Computed values

r2SCAN-D4//ωB97X-D3(BJ) gives the ligand redistribution YCl3(g) + Si2H6(g) → YHCl2(g) + SiH3SiH2Cl(g) (remark: not checked against measurements) a 298 K reaction enthalpy of 151.6 kJ mol⁻¹.

transition-state theory on optB88-vdW//r2SCAN+rVV10 predicts that the reaction O-H* + Hf(NEtMe)4 → O-Hf(NEtMe)3* + HNEtMe (Hf(NEtMe)4 = tetrakis(ethylmethylamido)hafnium) at a full inhibitor layer of acetylacetone (enol) (bound by Hacac + OH* → C5H7O2* + H2O; 3.3 per nm²) on amorphous HfO2 surface bearing 6.7 OH groups per nm² (supercell area 1.19 nm², p_gas = 10 Pa) (remark: not checked against measurements; a surface atom is drawn up, over an unknown barrier; an unconfirmed saddle; crowded by its periodic images; one patch of a glass that a learned potential made; with estimated vibrations) has an Arrhenius activation energy of the reaction from the adsorbed state at 250 °C of 1.90 eV and a log10 of the surface reaction rate constant relative to the adsorbed state, k in s⁻¹, T = 250 °C of -9.0.

HSE predicts that Ni on Si's site in diamond cubic Si (Fd-3m) (charge +1, spin 1/2, about C3v symmetry, nucleus: Si with 4 Si at 2.35 to 2.37 Å, 3.92 Å from the atom with the most spin, mean of 3 alike) (remark: sensitive to the k-mesh) has an atomic spin population (Voronoi partitioning) of 0.033 electrons, a site-projected net spin of s character (PAW sphere) of 0.002 electrons, an integrated p spin density inside the atomic PAW sphere of 0.014 electrons and an integrated d spin density inside the atomic PAW sphere of 0.001 electrons.

optB86b-vdW gives an antiparallel PtSe2 homobilayer switching from AbC AcB to AbC BaC stacking by interlayer sliding (8 GPa pressure applied perpendicular to the layers, first letter is the lowest site, anion sites in capitals) (remark: not checked against measurements; sensitive to the choice of valence shells) a shear domain-wall energy per unit length in the FK model of 1.624 eV/nm, an E_DW (tensile wall, FK model) of 2.709 eV/nm and a Frenkel–Kontorova soliton width for a tensile wall of 2.51 nm.

r2SCAN on HSE06 geometries predicts that the complex formed by oxygen-site nitrogen and the hydrogen interstitial in α-quartz SiO2 (P3_221) (charge -1, spin 1/2, about C1 symmetry, nucleus: Si with 4 O at 1.66 to 1.70 Å, 2.29 Å from the atom with the most spin) (remark: this charge is never the stable one) has an atomic spin population (Voronoi partitioning) of 0.260 electrons.

rev-vdW-DF2 predicts that SiI2 adsorbed on Si-terminated CoSi2(111) (remark: this method missed its lab check) has an adsorption energy (negative values indicate binding) of -2.46 eV and a reaction energy to form it from the gases HI, SiH4 and H2 of -2.54 eV.

transition-state theory with Eckart tunneling on PW6B95-D3(BJ)//ωB97X-D3(BJ) predicts that the gas-phase conversion of MoF6 to Mo(CH3O)F5 via protonolysis by CH3OH with release of HF (remark: the same calculation in ωB97M-V missed its lab check on rates) has a log10 of the bimolecular rate constant in cm³/(molecule·s) at 100 °C (high-pressure limit) of -20.2, a log10 of the bimolecular rate constant in cm³/(molecule·s) at 200 °C (high-pressure limit) of -19.0, a log10 of the bimolecular rate constant in cm³/(molecule·s) at 300 °C (high-pressure limit) of -18.1 and a log10 of the bimolecular rate constant in cm³/(molecule·s) at 400 °C (high-pressure limit) of -17.5.

rev-vdW-DF2 on r2SCAN+rVV10 geometries gives one CH4 molecule in Si22C22O33H66 model of organosilicate glass (SiCOH) with a methyl-to-silicon ratio of 1 (most stable site in a single supercell, center 2.1 Å from the nearest unperturbed host atom, shortest guest–host distance d(H–H) = 2.43 Å) (remark: not checked against measurements; the glass is a bond-switching model) an incorporation energy relative to the isolated gas species (negative if bound) of -0.23 eV.

optB88-vdW//rev-vdW-DF2 predicts that scission of chemisorbed SiHCl into adsorbed SiCl and adsorbed H on CsCl-type RuSi(110) with Ru/Si termination (remark: the same calculation in rev-vdW-DF2 missed its lab check) has a forward barrier E_a,fwd, referenced to the adsorbed reactant of 0.44 eV.

scalar-relativistic PBE0 predicts that a neutral Sc atom interacting with a neutral Y atom in vacuum (ΔE = E_pair − ΣE_atom, lowest electronic state identified) (remark: not checked against measurements) has an interaction energy at a separation of 0.25 Å of 8712.9 eV, an interaction energy at a separation of 0.3 Å of 5742.4 eV, an interaction energy at a separation of 0.35 Å of 3990.1 eV, an interaction energy at a separation of 0.4 Å of 2744.3 eV, an interaction energy at a separation of 0.45 Å of 1949.4 eV and an interaction energy at a separation of 0.5 Å of 1432.6 eV.

rev-vdW-DF2 predicts that scission of surface-bound TiH(NH2)F into surface-bound TiHF and NH2 on the N/Ti termination of TiN(100) (remark: this method missed its lab check) has a forward barrier E_a,fwd, referenced to the adsorbed reactant of 1.58 eV.

GGA-PBEsol predicts that the chlorine interstitial in c-In2O3 (lowest-energy structure on the migration pathway) (remark: not checked against measurements) has a defect relaxation volume in charge state -1 at E_F = E_VBM of 21.8 Å3 and a relaxation volume in charge state -1 with the Fermi level at the conduction band minimum of 16.5 Å3.